Crystal  Space group  Case  observed  Theory  Remark  Result
L12 TiCo3  -  -  -  DFT (LDA)  -  average DOS within approximately ±0.2 eV of the Fermi level 1.304 states/eV per atom; average electron speed at the Fermi level 2.468 10⁵ m/s; maximum local spin moment 0.000 μ_B
corundum V2O3  -  ε_biax = -1% in the (10-10) plane  -  MACE-MPA-0 (machine-learned potential)  without LO-TO splitting  maximum zone-center phonon frequency (no LO-TO splitting) 653 cm^-1
rhombohedral Al4C3  R-3m  -  band gap = 3.0 eV (approximate value)  DFT-HSE06  -  calculated E_gap 2.18 eV
CsRbCa2P2  P4mm  -  -  DFT-PBEsol  without LO-TO splitting  maximum zone-center phonon frequency (no LO-TO splitting) 246 cm^-1
PtPd2Mg  P4/mmm  -  -  DFT-PBEsol  -  formation energy -0.50 eV/atom
InAlSb2  P-4m2  ε_biax = -0.8% in the (001) plane  -  DFT-HSE06  -  average volume per atom 31.8 A^3/atom
Ti2TaVGe2  P-4m2  -  -  vdW-DF3-opt2  -  calculated E_gap 0.00 eV
MgYZn2Pb  I-4m2  -  -  DFT-PBEsol  -  min. optical phonon freq. at Γ (imag. as negative) 65.89 cm^-1
NaSe  R3m  lattice fixed to that of NaS  -  DFT-HSE06  -  calculated E_gap 1.32 eV
SrPbF6  Fm-3m  -  -  DFT-PBEsol  -  formation energy -2.69 eV/atom
K2Li2SSe  P4mm  -  -  MGGAC  doubtful  direction-averaged hole mass m_h (harmonic mean) 1.177 m_e
BeHg4STe4  Imm2  -  -  DFT-r2SCAN  without LO-TO splitting  maximum zone-center phonon frequency (no LO-TO splitting) 411 cm^-1
Pd5Sn  C2/m  -  -  HSE12s  -  average volume per atom 15.5 A^3/atom
CoCu2  P-62m  -  -  vdW-DF-cx  -  total magnetic moment per atom 0.52 μ_B/atom
BeHg6Te7  R3m  -  -  DFT-PBEsol  -  formation energy -0.13 eV/atom
Cd2Zn2STe3  Amm2  -  -  DFT (LDA)  doubtful: the gap is so narrow that the bands may be inverted  direction-averaged hole mass m_h (harmonic mean) 0.132 m_e